Simulation summary

## Rb2BaP4O12 (space group I-4)
r2SCAN results
shear elastic modulus: 18.8 GPa
Young's modulus of elasticity: 44.5 GPa
Poisson's ratio (μ): 0.18
density ρ: 3.26 g/cm^3
incompressibility K: 23.1 GPa
A^U: 0.12

## hexagonal GeLaPd (space group P-6m2, #187)
r2SCAN results
shear elastic modulus: 22.2 GPa
Young's modulus of elasticity: 61.0 GPa
Poisson's ratio (μ): 0.38
density ρ: 7.75 g/cm^3
incompressibility K: 71.8 GPa
A^U: 1.1

## hexagonal Al$_{3}$MnSi$_{2}$Y$_{3}$ (space group P-62m, #189)
r2SCAN results
shear elastic modulus: 70.7 GPa
Young's modulus of elasticity: 168 GPa
Poisson's ratio (μ): 0.19
density ρ: 4.35 g/cm^3
incompressibility K: 89.6 GPa
A^U: 0.36

## orthorhombic Au$_{3}$Ca$_{2}$ (space group Immm, #71)
r2SCAN results
shear elastic modulus: 23.8 GPa
Young's modulus of elasticity: 64.1 GPa
Poisson's ratio (μ): 0.34
density ρ: 9.65 g/cm^3
incompressibility K: 67.8 GPa
A^U: 0.69